First-principles data

AgAuCdO4 [P-1] by r²SCAN (remark: doubtful) -> electron band mass 1.94 m₀
1T-NbTe2 [P-3m1], sheet, 2 layers by rVV10 -> density of states N(E) averaged over approximately EF ± 0.2 eV 0.684 states/eV per atom
Ru2NiB2 [P4/mbm], neutral B vacancy, 40-atom cell, from the pure elements by r²SCAN+SOC -> E_form 0.64 eV
CaNi3Sb2 [C2/m] by PBEsol+DMFT -> largest persistent d-electron local moment in the paramagnet 0.108 μB, max. instantaneous d moment 0.966 μB, mass enhancement m*/m 1.406
TiV2MoO10 [P4], neutral O vacancy (next to 1 Mo and 1 V), 28-atom cell by PBEsol+DMFT -> largest persistent d-electron local moment in the paramagnet 0.909 μB, max. instantaneous d moment 1.644 μB
CSn2Pb [Pmn2_1] by PET-OMat-S (machine-learned potential) (remark: doubtful: the cell and its end members may not have kept one structure) -> formation energy referenced to the Pmmn phases of CPb3 and CSn3 -12.18 meV atom⁻¹
BaAgSi [P6_3/mmc], (11-20) slab, slab thickness = 6.6 Å by HSE06 -> density of states N(E) averaged over approximately EF ± 0.2 eV 0.502 states/eV per atom
Ti3MoC4 [I4/mmm] by BEEF-vdW -> density of states N(E) averaged over approximately EF ± 0.2 eV 0.308 states/eV per atom
K2NiF6 [Fm-3m], (110) slab, slab thickness = 11.4 Å by HSE06 -> average nearest-neighbor distance 1.994 Å, geometric slab thickness excluding atomic radii 10.93 Å, shortest interatomic distance 1.758 Å
Ba5Zn4Cd2 [Amm2] by HSE06 -> density of states N(E) averaged over approximately EF ± 0.4 eV 0.725 states/eV per atom
Cs3RbCd4O2Se4 [P1] by r²SCAN -> hole effective mass mh* harmonically averaged over directions 0.738 m₀, formation energy referenced to the C2/m phases of Cs2Cd2OSe2 and Rb2Cd2OSe2 2.307 meV atom⁻¹
FePt5 [P-62m], substitutional Mn on the Fe site (Mn_Fe), 1/6 substitution by PBEsol -> substitutional energy -0.29 eV